First-principles data

amorphous InZnO_x (In/Zn = 1/2), O atom (of a hydroxyl; neighbours Zn at 2.07 Å (which has 4 O), In at 2.16 Å (5 O), In at 2.20 Å (6 O); H at 0.966 Å; 0.97 Å from the defect) at interstitial H (charge +1; as a hydroxyl; nearest metals Zn at 2.5 Å, Zn at 2.6 Å, In at 2.6 Å, In at 2.6 Å and Zn at 2.8 Å) | r2SCAN with half a core hole (remark: such values missed their lab check; a learned potential made the glass) | O K-edge XAS onset shift vs. the same atom in the defect-free structure 1.69 eV | change in oxygen K-edge X-ray absorption centroid energy from that of the same atom without the defect 1.40 eV
amorphous InGaO_x (In/Ga = 1/5), O atom (neighbours Ga at 1.78 Å (which has 4 O), Ga at 1.79 Å (4 O); 3.26 Å from the defect) at an O vacancy (charge 0; the missing O was bonded to 1 In and 2 Ga; nearest metals Ga at 1.4 Å, In at 2.0 Å, Ga at 2.7 Å, Ga at 2.9 Å and Ga at 3.3 Å) | r2SCAN with a full core hole (remark: such values missed their lab check; a learned potential made the glass) | O K-edge XAS onset shift vs. the same atom in the defect-free structure -1.18 eV | change in oxygen K-edge X-ray absorption centroid energy from that of the same atom without the defect 0.00 eV
amorphous oxide with a metal composition of In:Ga:Zn = 2:1:2, O atom (neighbours Ga at 1.85 Å (which has 4 O), Zn at 2.04 Å (4 O), In at 2.07 Å (5 O); 1.38 Å from the defect) at an O vacancy (charge +2; the missing O was bonded to 2 In and 1 Ga; nearest metals Ga at 2.0 Å, In at 2.4 Å, In at 2.4 Å, Zn at 3.1 Å and Ga at 3.3 Å) | LAK with a full core hole on r2SCAN geometries (remark: such values missed their lab check; a learned potential made the glass) | O K-edge XAS onset shift vs. the same atom in the defect-free structure -0.22 eV | change in oxygen K-edge X-ray absorption centroid energy from that of the same atom without the defect 0.48 eV
amorphous oxide with a metal composition of In:Ga:Zn = 4:1:1, O atom (neighbours Ga at 1.83 Å (which has 4 O), Zn at 2.02 Å (4 O), In at 2.09 Å (5 O); 2.58 Å from the defect) at an O vacancy (charge +2; the missing O was bonded to 2 In, 1 Ga and 1 Zn; nearest metals Zn at 2.2 Å, Ga at 2.3 Å, In at 2.5 Å, In at 2.5 Å and Ga at 3.2 Å) | LAK with a full core hole on r2SCAN geometries (remark: such values missed their lab check; a learned potential made the glass; includes a lasting rearrangement of the glass) | O K-edge XAS onset shift vs. the same atom in the defect-free structure -0.36 eV | change in oxygen K-edge X-ray absorption centroid energy from that of the same atom without the defect -0.07 eV
amorphous Ga-Zn oxide (Ga:Zn = 1:1), O atom (of a hydroxyl; neighbours Zn at 2.04 Å (which has 4 O), Zn at 2.08 Å (4 O), Zn at 2.15 Å (4 O); H at 0.983 Å; 0.98 Å from the defect) at interstitial H (charge +1; as a hydroxyl; nearest metals Zn at 2.4 Å, Zn at 2.5 Å, Zn at 2.5 Å, Ga at 3.0 Å and Zn at 3.0 Å) | r2SCAN with half a core hole (remark: such values missed their lab check; a learned potential made the glass) | O K-edge XAS onset shift vs. the same atom in the defect-free structure 2.22 eV | change in oxygen K-edge X-ray absorption centroid energy from that of the same atom without the defect 1.07 eV
amorphous oxide with a metal composition of In:Ga:Zn = 2:1:1, O atom (neighbours Ga at 1.94 Å (which has 5 O), Zn at 2.04 Å (4 O), Zn at 2.13 Å (4 O), In at 2.16 Å (4 O); 2.65 Å from the defect) at an O vacancy (charge 0; the missing O was bonded to 3 In and 1 Zn; nearest metals In at 1.8 Å, In at 2.0 Å, Zn at 2.1 Å, In at 2.6 Å and Ga at 3.3 Å) | r2SCAN with a full core hole (remark: such values missed their lab check; a learned potential made the glass) | O K-edge XAS onset shift vs. the same atom in the defect-free structure -0.46 eV | change in oxygen K-edge X-ray absorption centroid energy from that of the same atom without the defect -0.14 eV
amorphous InGaO_x (In/Ga = 1/2), O atom (neighbours Ga at 1.82 Å (which has 4 O), Ga at 1.94 Å (5 O), Ga at 1.96 Å (5 O); 2.17 Å from the defect) at an O vacancy (charge +2; the missing O was bonded to 2 In and 1 Ga; nearest metals Ga at 2.1 Å, In at 2.2 Å, In at 2.4 Å, Ga at 2.9 Å and Ga at 3.4 Å) | LAK with a full core hole on r2SCAN geometries (remark: such values missed their lab check; a learned potential made the glass) | O K-edge XAS onset shift vs. the same atom in the defect-free structure 0.22 eV | change in oxygen K-edge X-ray absorption centroid energy from that of the same atom without the defect -0.04 eV
a-InGaZnO₄ model prepared by cooling at 270 K/ps, O atom (of a hydroxyl; neighbours In at 2.15 Å (which has 5 O), In at 2.19 Å (6 O); H at 0.972 Å; 0.97 Å from the defect) at interstitial H (charge +1; as a hydroxyl; nearest metals Zn at 2.6 Å, In at 2.6 Å, In at 2.7 Å, Ga at 3.4 Å and Ga at 3.4 Å) | r2SCAN with a full core hole (remark: such values missed their lab check; a learned potential made the glass) | O K-edge XAS onset shift vs. the same atom in the defect-free structure 2.54 eV | change in oxygen K-edge X-ray absorption centroid energy from that of the same atom without the defect 0.94 eV